First-principles data

- Ga₃Ir₄Ge (space group P4/mmm): SevenNet-l3i5 (machine-learned potential) (remark: without LO-TO splitting) maximum zone-center phonon frequency (no LO-TO splitting) 242 1/cm
- ScCuSe2 (space group P-421m): GAM θD from elastic constants 259.1 K
- SbAlPAs (space group P-4m2): rMS-RPBEl enthalpy of formation 0.0 eV per atom
- Au₂CaF₈ (space group C2/m): DSH computed smallest direct gap 7.151 eV
- Sr₆SeTe₅ (space group C2/m): PET-OMAD-S (machine-learned potential) (remark: without LO-TO splitting) maximum zone-center phonon frequency (no LO-TO splitting) 150 1/cm
- Nb2IrPd (space group P4/mmm): PBEsol bulk modulus 240 GPa
- TiPtRhZn (space group I-4m2): vdW-DF D(E) averaged from about 0.2 eV below to about 0.2 eV above EF 0.382 states/eV per atom, mean magnitude of the group velocity on the Fermi surface 5.181 10⁵ m/s
- In₅Ba (space group P6/mmm): OFR2 mean atomic volume 28 Å³/atom